DFT results

compound & symmetry & system & theory & remark & result \\
\hline
MgSnAs2 & R3m & neutral H interstitial, 28 atoms/cell & PBE & doubtful: the average over energy may be far from the value at the Fermi level itself, and can even change the other way & mean density of states in a window of roughly ±0.4 eV centred on E_F 0.131 states/eV per atom \\
ordered Mo0.5W0.5S2 & C2/m & isolated sheet, 1 ML & PBE+D3(BJ) & - & E_vac − E_VBM 5.77 eV \\
rock-salt lead sulphide (001) surface & - & film 17.7 angstroms in thickness & r2SCAN+rVV10 & doubtful: it includes the strain energy of another functional's geometry & surface energy 0.34 J/m^2 \\
Be3Ga & P-6m2 & - & PBE & doubtful & mean density of states in a window of roughly ±0.4 eV centred on E_F 0.237 states/eV per atom \\